Calculated properties

1. Li₂TeI₆, Sb_Te in a sheet, 1 in 7: HISS electron affinity (EA) 6.1 eV
2. Hf₄C₃N (space group P4/mmm): hybrid DFT (HSE06) calculated VBM–CBM gap 0.0 eV
3. TiVGe (space group P4/nmm), (100) face, 10.6 Å film: hybrid DFT (HSE06) calculated VBM–CBM gap 0.0 eV
4. Mg2NiSi (space group P63/mmc), (11-20) surface, 10.2 Å film: HISS calculated VBM–CBM gap 0.0 eV
5. MnRhCoZn (space group F-43m), (110) surface, 8.2 Å film: hybrid DFT (HSE06) (remark: doubtful) work function Φ 4.3 eV
6. antiperovskite Ca₃GeN, neutral Ge_N, 35-atom cell: DFT (LDA) DOS near EF (about ±0.4 eV) 0.637 states/eV per atom
7. NbMo₂S₂Se₄ (space group Cm), two-dimensional structure, 2 layers: DFT (LDA) calculated VBM–CBM gap 0.0 eV
8. ordered AlAs₀.₆P₀.₂Sb₀.₂ (space group Cm): DFT (LDA) (remark: doubtful: it includes the strain energy of another functional's geometry) energy relative to the composition-weighted average of Al₅As₄Sb and Al₅P₄Sb in their Imm2 forms 1.880 meV per atom
9. ZrTa₂N (space group P4/nmm), B_N, 1 in 8: hybrid DFT (HSE06) energy of substitution 2.2 eV
10. hP16-tungsten triboride, neutral v_B, 48-atom cell: DFT (r2SCAN) DOS near EF (about ±0.4 eV) 0.125 states/eV per atom
11. ordered CdS₀.₄Se₀.₆ (space group C2), (100) face, 18.9 Å film: TM valence band maximum below the vacuum level 5.7 eV
12. Ag₃VTe₄ (space group Pmn2₁), Br_Te (site 3 of 3), 1 in 16: hybrid DFT (HSE06) (remark: doubtful: the moment doesn't fit the electron count, so bands are partly filled on this k-mesh) calculated energy gap between occupied and unoccupied states 0.000 eV, cell spin magnetic moment 1.5 μ_B, largest atomic spin magnetic moment 1.848 μ_B
13. Pd₄GeSe₈ (space group R3̄m), neutral v_Pd (site 2 of 2), 26-atom cell: DFT (r2SCAN) average outward relaxation of the first-neighbor shell around the defect 0.052 Å, displacement d_max of the most displaced host atom 0.809 Å
14. ZrTiMoCu (space group F-43m), neutral Cu-on-Zr antisite, 32-atom cell, from the pure elements: hybrid DFT (HSE06) (remark: doubtful: it includes the strain energy of another functional's geometry) formation enthalpy 1.3 eV
15. Ce₂InGe₂ (space group P4/mbm): hybrid DFT (HSE06) DOS near EF (about ±0.4 eV) 0.398 states/eV per atom, spin polarization near EF 0.16 %, largest atomic spin magnetic moment 0.966 μ_B
16. HfZrTaSe₆ (space group Cm): r²SCAN+D3(BJ) mean atomic volume 24 Å³ per atom
17. Mg4In3 (space group P63/m): DFT (r2SCAN) lattice parameter a 8.367 Å, lattice constant c 5.306 Å
18. Pb₅CdSe₃Te₃ (space group Pmm2), Au_Pb (site 3 of 5), 1 in 10: hybrid DFT (HSE06) calculated largest energy gap near the Fermi level 0.600 eV, calculated energy gap between occupied and unoccupied states 0.000 eV
19. CsLiCu2Br4 (space group I222): hybrid DFT (HSE06) formation energy from the elements -1.2 eV/atom
20. Ba₄GaTaO₈ (space group Cmmm): DFT-PBEsol formation energy from the elements -2.8 eV/atom
21. In₅Ga₂P₂As₅ (space group Cm), Pb_In (site 1 of 5), 1 in 20: mBEEF (remark: doubtful) cell spin magnetic moment 0.333 μ_B, largest atomic spin magnetic moment 0.040 μ_B
22. Fe₇Pt₆ (space group R3̄m), (101̄1) face, 8.1 Å film: DFT-PBEsol surface energy σ 2.2 J m-2
23. Mg₂Ta₂Ir₃ (space group R3̄m), neutral Ta_Mg, 28-atom cell, from the pure elements: r²SCAN+SOC (remark: doubtful: it includes the strain energy of another functional's geometry) formation enthalpy 0.5 eV
24. Ni5Sb2 (space group P-1), Mn substituting for Ni (site 3 of 4), 1 in 20: hybrid DFT (HSE06) DOS near EF (about ±0.4 eV) 0.362 states/eV per atom, spin polarization near EF -7.99 %, cell spin magnetic moment 9.451 μ_B, largest atomic spin magnetic moment 4.093 μ_B